First-principles data

amorphous Ga-Zn oxide (Ga:Zn = 1:2), Zn atom (bonded to 4 O; 3.77 Å from the defect) (the higher in coupling of 2 such) at an O vacancy with one H 3.8 Å away (charge -1; as H on metal; the missing O was bonded to 2 Ga and 1 Zn; the metals nearest to the vacant site are Zn at 1.7 Å, Ga at 1.8 Å, Zn at 2.1 Å, Zn at 2.4 Å and Zn at 2.8 Å) | LAK on r2SCAN geometries (remark: such values missed their lab check; a learned potential made the glass; metals trap two of the electrons, and in HSE06 such forms are almost never as stable as charge +1) | C_Q(⁶⁷Zn) 36.6 MHz
the reaction (CH3)2NNH2* → N(CH3)2* + NH2* on Pt(111) | harmonic transition-state theory on RPBE//rev-vdW-DF2 (remark: no saddle was found on the path) | log10 k_fwd (s⁻¹) at 200 °C 6.9 | log10 k_fwd (s⁻¹) at 300 °C 8.3 | log10 k_fwd (s⁻¹) at 400 °C 9.3 | log10 of the reverse rate constant in s⁻¹ at 300 °C, per site at unit coverages 8.9 | log₁₀ of the surface reaction probability per collision from the gas phase at 300 °C -4.2